First-principles data

CHCHCHCHCHCHCCH/Cu(111) adsorption system / rev-vdW-DF2 / d_min(C–Cu), adsorbate C to surface Cu: 1.99 Å / maximum C-C bond length within the adsorbate: 1.44 Å
aqueous [Ta(C2H3O2)(OH)4(H2O)], octahedral, singlet, ligand bound by 1 carboxyl O; ligand, in any protonation state: acetate / B3LYP-D4/C-PCM with no outer waters / bond length r(O-H) at the H bearing the most positive charge: 0.971 Å / ZPE: 331.9 kJ mol⁻¹ / CN_Ta: 6